[r2SCAN+SOC] Au3CuSn4 (P-3m1), neutral Au vacancy (site 4 of 4), 48-atom cell: average DOS within approximately ±0.4 eV of the Fermi level = 0.349 states/eV per atom
[PBEsol] SrHg3 (P6_3/mmc), substitutional Ba impurity at the Sr site, 25% Ba: average DOS within approximately ±0.4 eV of the Fermi level = 0.509 states/eV per atom